Calculated properties

Formula & Space group & Method & Result \\
\hline
cubic Al3BrLi4O12Si3 & P-43n & r2SCAN+rVV10 & lowest optical vibration at Γ 71 cm⁻¹; highest vibration at Γ, with the longitudinal shift 1053 cm⁻¹ \\
Cs2TeO3 & P321 & r2SCAN+rVV10 & lowest optical vibration at Γ 48 cm⁻¹; highest vibration at Γ, with the longitudinal shift 768 cm⁻¹ \\
LuBi2S4Cl & C2/m & r2SCAN+rVV10 & lowest optical vibration at Γ 39 cm⁻¹; highest vibration at Γ, with the longitudinal shift 316 cm⁻¹; mean frequency of the polar vibrations 59 cm⁻¹ \\
orthorhombic BiI4KO12 & P2_12_12 & r2SCAN+rVV10 & lowest optical vibration at Γ 40 cm⁻¹; highest vibration at Γ, with the longitudinal shift 809 cm⁻¹; least principal static permittivity 12.40 \\